Simulation summary

MoO2I2 in C2/c (at 6 GPa) was studied in optB88-vdW, where its N(E) within ~0.2 eV of E_F equals 0.151 states/eV per atom. Cu2LaMg in Fm-3m, no. 225 was studied in DFT (PBEsol), where its N(E) within ~0.2 eV of E_F equals 0.805 states/eV per atom and its ⟨v_F⟩ equals 4.074 10⁵ m/s. Within r2SCAN+rVV10, Cu2GeS3 in Imm2, no. 44 (-1.2% [001] uniaxial strain) is found to have a N(E) within ~0.2 eV of E_F of 0.065 states/eV per atom, a strain-induced change in total energy of 0.457 meV atom⁻¹ and a uniaxial tensile stress (negative in compression) of -0.668 GPa. Within HSE12, Ba2CuS3 in Immm, no. 71 is found to have a N(E) within ~0.2 eV of E_F of 0.087 states/eV per atom.